{"formula": "InGaZnO4 (amorphous, quench rate = 3 K/ps)", "case": "Ga atom (bonded to 4 O; 3.60 Å from the defect) at an O vacancy holding one H (charge -1; as H on metal; the missing O was bonded to 2 Ga and 1 Zn; nearest metals Zn at 1.4 Å, Ga at 1.4 Å, Ga at 2.0 Å, Zn at 3.4 Å and Zn at 3.7 Å)", "xc": "r2SCAN", "remark": "not checked against measurements; a learned potential made the glass; it may ionize in a larger cell; metals trap two of the electrons, and in HSE06 such forms are almost never as stable as charge +1; without the cell's charged background, about 0.2 eV higher per unit of positive charge; with the core hole its sign may differ", "initial-state Ga 1s binding energy relative to the average for gallium in the defect-free film [eV]": 0.19, "change in the atom's initial-state Ga 1s binding energy on introducing the defect [eV]": -0.04}